Computed values

Compound  System  Theory  Remark  Segregation energy relative to a substitutional site in bulk Rh (negative = favorable segregation) [eV]
molybdenum solute at the Σ7 CSL symmetric tilt boundary (321)[-111] in fcc rhodium  substituting for Rh 3.4 Å from the boundary plane, one solute atom per 0.81 nm²  r²SCAN  this method missed its lab check  0.08